intermetallic RuGa2 (001) [Fddd, #70], d_slab = 6.5 Å; r²SCAN; average nearest-neighbor distance 2.568 Å; film thickness (nucleus to nucleus) 4.499 Å; shortest interatomic distance 2.501 Å
intermetallic Ta2W, (110) thin film, around 9 Å thick, {611} surface in the parent cubic setting, substitutional Mo on the outermost W sites; PBEsol; average nearest-neighbor distance 2.641 Å; separation of the outermost nuclei along the surface normal 8.447 Å; nearest-neighbour separation between a substitutional atom and the host film 2.536 Å
Ag2Te2Se [C2/m], (001) surface, 17.1 Å film; PBEsol; average nearest-neighbor distance 2.748 Å; film thickness (nucleus to nucleus) 14.29 Å; shortest interatomic distance 2.741 Å
cadmium zinc oxide CdZn2O3 [Cc, #9], (010) facet, d_slab = 5.0 Å; HSE06; average nearest-neighbor distance 1.930 Å; film thickness (nucleus to nucleus) 3.273 Å; shortest interatomic distance 1.859 Å
intermetallic Ca2Ni2Zn (100) [Immm, #71], d_slab = 6.1 Å; r²SCAN; average nearest-neighbor distance 2.561 Å; film thickness (nucleus to nucleus) 4.494 Å; shortest interatomic distance 2.262 Å
Cs2HfCl4Br2 [C2/m], (100) surface, 12.7 Å film; HSE06; average nearest-neighbor distance 2.746 Å; film thickness (nucleus to nucleus) 10.91 Å; shortest interatomic distance 2.444 Å
vanadium hafnium niobium carbide VHf3NbC5 [Imm2, #44], (010) facet, d_slab = 6.7 Å; r²SCAN; average nearest-neighbor distance 2.191 Å; film thickness (nucleus to nucleus) 4.604 Å; shortest interatomic distance 1.998 Å
calcium nickel germanide CaNi4Ge6 [I-42m, #121], (001) facet, d_slab = 4.4 Å; r²SCAN; average nearest-neighbor distance 2.437 Å; film thickness (nucleus to nucleus) 3.643 Å; shortest interatomic distance 2.384 Å
intermetallic HfZrBi (001) [Pnma, #62], d_slab = 14.2 Å; r²SCAN; average nearest-neighbor distance 3.002 Å; film thickness (nucleus to nucleus) 12.47 Å; shortest interatomic distance 2.943 Å
Ga2TeSe [C2/m], sheet, 3 layers; r2SCAN+D3(BJ); average nearest-neighbor distance 2.488 Å; separation of the outermost nuclei along the surface normal 21.66 Å; average layer-to-layer distance 8.316 Å
intermetallic MgLaPd2Zn (100) [I-4m2, #119], d_slab = 6.0 Å; r²SCAN; average nearest-neighbor distance 2.686 Å; film thickness (nucleus to nucleus) 4.162 Å; shortest interatomic distance 2.552 Å
WMoSSe3 [Pm, #6], two-dimensional crystal, 2-layer-thick film; r2SCAN+D3(BJ); average nearest-neighbor distance 2.466 Å; separation of the outermost nuclei along the surface normal 9.854 Å; average layer-to-layer distance 6.483 Å
intermetallic Ag2Cu7 (100) [C2/m, #12], d_slab = 15.6 Å; r²SCAN; average nearest-neighbor distance 2.519 Å; film thickness (nucleus to nucleus) 13.75 Å; shortest interatomic distance 2.445 Å
intermetallic La2Ni3 (110) [Cmce, #64], d_slab = 4.4 Å; PBEsol; average nearest-neighbor distance 2.535 Å; film thickness (nucleus to nucleus) 3.189 Å; shortest interatomic distance 2.373 Å
chromium tin sulfide Cr4SnS8 [F-43m, #216], (001) facet, d_slab = 10.0 Å; r²SCAN; average nearest-neighbor distance 2.360 Å; film thickness (nucleus to nucleus) 7.916 Å; shortest interatomic distance 2.277 Å
PdNiGeSi (100) [Pmn21, #31], d_slab = 10.0 Å; r²SCAN; average nearest-neighbor distance 2.336 Å; film thickness (nucleus to nucleus) 8.500 Å; shortest interatomic distance 2.193 Å
HfTi2SiC4 (11-20) [P3m1, #156], d_slab = 8.4 Å; HSE06; average nearest-neighbor distance 1.941 Å; film thickness (nucleus to nucleus) 7.053 Å; shortest interatomic distance 1.784 Å
beryllium zinc telluride BeZnTe2 [Cm, #8], (010) facet, d_slab = 10.3 Å; HSE06; average nearest-neighbor distance 2.465 Å; film thickness (nucleus to nucleus) 8.817 Å; shortest interatomic distance 2.366 Å
barium strontium silicide BaSrSi [F-43m, #216], (110) facet, d_slab = 8.2 Å; r²SCAN; average nearest-neighbor distance 3.280 Å; film thickness (nucleus to nucleus) 5.765 Å; shortest interatomic distance 3.175 Å
YSc2InN4 [Imma], (110) surface, 6.9 Å film; r²SCAN; average nearest-neighbor distance 2.248 Å; film thickness (nucleus to nucleus) 4.811 Å; shortest interatomic distance 2.130 Å
intermetallic Ta2Nb3Ru (010) [Cmmm, #65], d_slab = 13.6 Å; r²SCAN; average nearest-neighbor distance 2.742 Å; film thickness (nucleus to nucleus) 11.46 Å; shortest interatomic distance 2.631 Å
intermetallic NbAu4 (101) [I4/mmm, #139], d_slab = 5.7 Å; r²SCAN; average nearest-neighbor distance 2.774 Å; film thickness (nucleus to nucleus) 6.273 Å; shortest interatomic distance 2.647 Å
sodium platinum selenide Na2PtSe2 [Cmc21, #36], (100) facet, d_slab = 3.7 Å; r²SCAN; average nearest-neighbor distance 2.548 Å; film thickness (nucleus to nucleus) 2.284 Å; shortest interatomic distance 2.328 Å
SrMg2Pt [Cmcm], (001) surface, 8.1 Å film; r²SCAN; average nearest-neighbor distance 2.808 Å; film thickness (nucleus to nucleus) 6.955 Å; shortest interatomic distance 2.679 Å
CoSb2O3Br2 [P-1, #2], two-dimensional crystal, 1 monolayer; r2SCAN+rVV10 (remark: not the ground state); average nearest-neighbor distance 2.159 Å; separation of the outermost nuclei along the surface normal 5.932 Å; a-axis length 5.177 Å; cell length b 8.117 Å
Cs2TaF2Br4 (110) [C2/m, #12], d_slab = 12.2 Å; r²SCAN; average nearest-neighbor distance 2.517 Å; film thickness (nucleus to nucleus) 9.723 Å; shortest interatomic distance 1.913 Å
titanium vanadium molybdenum nitride TiVMo2N4 [P-6m2, #187], (11-20) facet, d_slab = 7.0 Å; r²SCAN; average nearest-neighbor distance 2.013 Å; film thickness (nucleus to nucleus) 5.632 Å; shortest interatomic distance 1.885 Å
Ru2GeSi [P21], (001) surface, 4.8 Å film; r²SCAN; average nearest-neighbor distance 2.430 Å; film thickness (nucleus to nucleus) 3.689 Å; shortest interatomic distance 2.365 Å
RbWCl6 [R-3m], (11-20) surface, 9.5 Å film; r²SCAN; average nearest-neighbor distance 2.461 Å; film thickness (nucleus to nucleus) 8.150 Å; shortest interatomic distance 2.311 Å
intermetallic Fe3Ni7 (110) [C2/m, #12], d_slab = 13.4 Å; r²SCAN; average nearest-neighbor distance 2.427 Å; film thickness (nucleus to nucleus) 12.67 Å; shortest interatomic distance 2.374 Å
B19 MoRh [Pmma], (100) surface, 11.0 Å film; PBEsol; average nearest-neighbor distance 2.622 Å; film thickness (nucleus to nucleus) 8.699 Å; shortest interatomic distance 2.593 Å
Ti2Sn3SSe9 [Cm, #8], two-dimensional crystal, 2-layer-thick film; rVV10; average nearest-neighbor distance 2.618 Å; separation of the outermost nuclei along the surface normal 9.675 Å; average layer-to-layer distance 6.128 Å